gaseous TaBr2, name: tantalum dibromide
functional: ωB97M-V//ωB97X-D3(BJ)
remark: a ground state's spin is unsure
proportion of Ta 6s character in the extra electron's orbital in the optimised anion structure: 60 %
proportion of Ta 5d character in the extra electron's orbital in the optimised anion structure: 37 %
root-mean-square (RMS) radius of the orbital occupied by the extra electron in the geometry-optimized anion: 2.1 Å

gaseous TaF(NH2), name: amidofluorotantalum
functional: ωB97M-V//ωB97X-D3(BJ)
remark: a ground state's spin is unsure
proportion of Ta 6s character in the extra electron's orbital in the optimised anion structure: 68 %
proportion of Ta 5d character in the extra electron's orbital in the optimised anion structure: 23 %
proportion of the added electron's orbital lying outside the occupied shells of the free atoms at the optimized anion geometry: 7 %
root-mean-square (RMS) radius of the orbital occupied by the extra electron in the geometry-optimized anion: 2.4 Å

gaseous TaEtCl, name: chloro(ethyl)tantalum
functional: ωB97M-V//ωB97X-D3(BJ)
remark: a ground state's spin is unsure
proportion of Ta 6s character in the extra electron's orbital in the optimised anion structure: 57 %
proportion of Ta 5d character in the extra electron's orbital in the optimised anion structure: 34 %
proportion of the added electron's orbital lying outside the occupied shells of the free atoms at the optimized anion geometry: 6 %
root-mean-square (RMS) radius of the orbital occupied by the extra electron in the geometry-optimized anion: 2.2 Å